[r2SCAN, from the optical spectrum] Sc3PS2 (Immm): ωp,intra = 5.16 eV
[Boltzmann equation in r2SCAN, with Al's mass set to 69.7] CuAu-ordered GaAlN2 (P-4m2), temperature: 300, mass of: Al, mass: 69.7: directionally averaged κL at 300 K from the r2SCAN phonon BTE with one element's mass altered = 224.06 W/(m·K), largest eigenvalue of κ_lat (r2SCAN, phonon BTE, T = 300 K, one element's mass altered) = 229.23 W/(m·K), lowest directional κL at 300 K (r2SCAN, phonon BTE, mass of one element altered) = 213.70 W/(m·K), κ_lat anisotropy ratio (max/min) at 300 K from the r2SCAN phonon BTE with mass substitution on a single element = 1.07, isotopically pure average lattice thermal conductivity at 300 K (r2SCAN, BTE, one element's mass changed) = 282.00 W/(m·K), average phonon linewidth-to-frequency ratio at 300 K from the r2SCAN Boltzmann transport equation with the mass of one element modified = 0.18 %
[r2SCAN] AlGe2N4 (I-42d): E_form = -0.32 eV atom⁻¹
[the Boltzmann equation for a metal (on r2SCAN's electron-phonon coupling, with PBEsol's spin-orbit correction)] titanium tin carbide MAX phase, spin-orbit: if heavy: resistivity due to phonon scattering at 300 K, calculated with the r2SCAN functional and any correction for spin-orbit interaction = 14.41 μΩ-cm, lowest principal value of ρe-ph at 300 K from r2SCAN with any correction for spin-orbit interaction = 11.25 μΩ-cm, ρ_max/ρ_min over directions (r2SCAN, SOC-corrected where applicable) = 2.92, electron mean free path λ at 300 K (r2SCAN, with any SOC correction) = 9.9 nm, r2SCAN Drude scattering time τ of electrons at 300 K, including any SOC correction = 16.1 fs, ρ(300 K) for 8 nm × 8 nm wire (r2SCAN, SOC-corrected where applicable) = 20.4 μΩ-cm
[r2SCAN] Nb9AuIn (I4mm): E_form = -0.03 eV atom⁻¹
[strained cells' stresses (r2SCAN)] AgInSiTe4 (I-4), temperature: 900, bands: hse06, carriers: electrons, doping: 19: input longitudinal modulus for the AMSET calculation = 52 GPa
[r2SCAN+rVV10] (111)-oriented SrCa3Al2Ge2O12 surface (Pm): γ_surf = 1.32 J m-2
[r2SCANh] TiGeO3 (R-3): E_form = -2.46 eV atom⁻¹
[an index that was given by hand] WReB4 (P-6m2), gap: HSE06 (remark: with an index that was given by hand): mask's best-focus shift between two pitches = 6.1 nm, film thickness required to reach an optical density of 3 at 193 nm = 34 nm, photomask dense-line image contrast = 92.7 %, film RI at 193 nm = 2.24, 193 nm k value of the film = 3.00
[r2SCAN+U] CuPd3O4 (Pnnm): density ρ = 7.69 g/cc
[r2SCAN] LiNb2S4 (P-3m1): E_form = -1.39 eV atom⁻¹
[r2SCAN+rVV10] La3Cu3Bi2Sb2 (I213): K0 = 74 GPa
[HSE06] Ge4Si5O18 (C2): calculated band gap = 6.58 eV
[HSE06] Zn3Sb2Se6 (I-43m): calculated band gap = 2.79 eV
[r2SCAN+rVV10] (11-21)-oriented LiMg2SbP surface (P3m1) (remark: perhaps lowered by a distortion): γ_surf = 0.35 J m-2
[PBEsol] Ca5Sm2Rh (Cmcm): K0 = 27 GPa